rVV10 run on Mo1 S4 Sn1 in Cm finished: formation energy per atom = -0.49 eV atom⁻¹
HSE06+D3(BJ) run on C2 F2 O4 Xe1 in C2/m (remark: doubtful: it includes the strain energy of another functional's geometry) finished: formation energy per atom = -1.03 eV atom⁻¹
r2SCANh run on CuGeF6 in P-31c finished: net magnetic moment μ = 0.12 Bohr magnetons per atom
rVV10 run on Bi3 In1 S1 Te5 in Cm finished: theoretical E_g (direct) = 0.794 eV
vdW-DF2 run on Co3 Fe1 Mn1 Ni3 in Cmmm finished: formation energy per atom = -0.02 eV atom⁻¹
PET-OMAD-S (machine-learned potential) run on Ge2 In2 S7 in Fd-3m finished: mean atomic volume = 20.1 Å³/atom
r2SCAN run on Y3MnAl3SiGe in P-6, no spin finished: DOS near E_F (about ±0.4 eV) = 0.736 states/eV per atom
EAM (force field) run on TaMoCo4 in P-3m1 finished: mean atomic volume = 13.0 Å³/atom
MACE-MPA-0 (machine-learned potential) run on Ni3 W4 in P6/mmm finished: lowest zone-center optical phonon frequency (negative if imaginary) = -35.76 1/cm
r2SCAN run on Be8CoIrAl2 in P-4m2, at 1.5 GPa finished: mean atomic volume = 9.0 Å³/atom
PET-OMat-S (machine-learned potential) run on Co2AgNi2Al5 in Amm2 finished: Hill-averaged shear modulus G_H = 65.45 GPa, isotropic Young's modulus in the Voigt–Reuss–Hill (VRH) scheme = 171.2 GPa, Poisson's ratio ν_H in the Hill approximation = 0.307, v_L (polycrystal) = 6.144 km/s, transverse elastic wave velocity in the polycrystal = 3.240 km/s, Debye temperature from elastic constants = 461.9 K
MACE-MPA-0 (machine-learned potential) run on Be1 Cd1 Hg1 S3 in P3m1 finished: mean atomic volume = 22.3 Å³/atom
PBEsol run on As1 K1 Mg1 O4 in I-4 finished: formation energy per atom = -1.98 eV atom⁻¹
r2SCAN+SOC run on ordered Hf0.25Zr0.75PtPd2 in I4/mmm (remark: doubtful: it includes the strain energy of another functional's geometry) finished: formation energy per atom = -0.94 eV atom⁻¹
LDA run on Ni3 Si4 Ti2 in P-3m1 finished: DOS near E_F (about ±0.2 eV) = 0.437 states/eV per atom
MACE-MPA-0 (machine-learned potential) run on ZrTiIr4Cu2 in P4/mmm, -1% biaxial strain in the (100) plane finished: mean atomic volume = 14.5 Å³/atom
r2SCAN+D3(BJ)-ATM run on C2 N4 O4 Se3 in C2/c finished: electron band mass = 2.14 m₀
PET-OMat-S (machine-learned potential) run on C4H14Br2CoN2O6 in P2_1/c (remark: without LO-TO splitting) finished: highest optical phonon frequency at Γ = 3529 1/cm
PBEsol run on Co1 Mo1 Ti3 V3 in R3 finished: mean atomic volume = 14.0 Å³/atom
PET-OMAD-S+D3(BJ) (machine-learned potential) run on C10H12N2O8S2 in P-1, pressurized to 1.5 GPa finished: lowest zone-center optical phonon frequency (negative if imaginary) = 56.10 1/cm
r2SCAN run on Mo1 Ni3 in R-3m finished: volumetric mass density = 9.411 g/cc, average nearest-neighbor distance ⟨d_NN⟩ = 2.503 Å, cell length a = 2.584 Å, c-axis length = 24.90 Å, mean bond length between the Ni site and its 12 nearest neighbours = 2.557 Å
HSEsol run on InGaAlTe4 in P-4, P-4 order with 67% unlike pairs (remark: doubtful: it includes the strain energy of another functional's geometry) finished: energy per atom referenced to the I-4 atomic arrangement = 15.30 meV per atom
PET-OMat-S (machine-learned potential) run on Ni1 Se1 Te1 in P2_13 finished: mean atomic volume = 19.6 Å³/atom
MACE-MPA-0 (machine-learned potential) run on Fe1 In5 Yb1 in P4/mmm (remark: not the ground state) finished: formation energy per atom = -0.13 eV atom⁻¹